{"formula": "perovskite BaZrO3 with 1 Bi_Ba and 1 Li_Ba substitutions in 8 formula units", "case": "lowest arrangement found, stress-free, space group P4mm, pseudocubic axes a ≤ b ≤ c", "xc": "r2SCAN+rVV10", "remark": "not checked against measurements; includes local shifts around the defects", "average a-axis polar displacement of zirconium atoms [angstrom]": 0.000, "mean polar displacement Δ_Zr along b [angstrom]": 0.000, "polar displacement parallel to c averaged over zirconium sites [angstrom]": 0.101}
{"formula": "perovskite BaZrO3 with 1 substitutional Al_Zr and 1 interstitial H in 8 formula units", "case": "lowest arrangement found, stress-free, space group P1, pseudocubic axes a ≤ b ≤ c", "xc": "PBEsol", "remark": "not checked against measurements; functionals disagree on whether it's polar; includes local shifts around the defects", "average a-axis polar displacement of zirconium atoms [angstrom]": 0.010, "mean polar displacement Δ_Zr along b [angstrom]": 0.000, "polar displacement parallel to c averaged over zirconium sites [angstrom]": 0.036}
{"formula": "8-formula-unit perovskite BaZrO3 cell containing 1 Ca in place of Zr and 1 vacant O site", "case": "lowest arrangement found, stress-free, space group Pm, pseudocubic axes a ≤ b ≤ c", "xc": "LDA", "remark": "not checked against measurements; includes local shifts around the defects", "average a-axis polar displacement of zirconium atoms [angstrom]": 0.015, "mean polar displacement Δ_Zr along b [angstrom]": 0.012, "polar displacement parallel to c averaged over zirconium sites [angstrom]": 0.000}
{"formula": "perovskite SrZrO3 with 1 Zr replaced by C in a supercell of 8 formula units", "case": "stress-free, space group P1, pseudocubic axes a ≤ b ≤ c", "xc": "PBEsol", "remark": "not checked against measurements; includes local shifts around the defects", "average a-axis polar displacement of zirconium atoms [angstrom]": 0.028, "mean polar displacement Δ_Zr along b [angstrom]": 0.035, "polar displacement parallel to c averaged over zirconium sites [angstrom]": 0.054, "ionic polarisation using formal charges [μC/cm²]": 23.5}